crystal; space group; method; result
cubic Rb₄NaCd₃F₁₂; Im-3m; DFT-r2SCAN; "shortest Cd–F bond length 2.13 Å; shortest Na–F bond length 2.26 Å; shortest Rb–F bond length 3.10 Å"
Y6Ni2Pd; Immm; DFT-r2SCAN; "Ni–Ni nearest-neighbor distance 2.24 Å; shortest Y–Ni bond length 2.70 Å; shortest Y–Pd bond length 2.98 Å"
tetragonal HfRh₄In₃; I4/mmm; DFT-r2SCAN; "shortest Hf–Rh bond length 2.77 Å; shortest Rh–In bond length 2.77 Å"
monoclinic Cs₂Rb₄ZnFeO₅; Cm; r2SCAN+U; "shortest Fe–O bond length 1.87 Å; shortest Zn–O bond length 1.87 Å; shortest Rb–O bond length 2.74 Å; shortest Cs–O bond length 3.09 Å"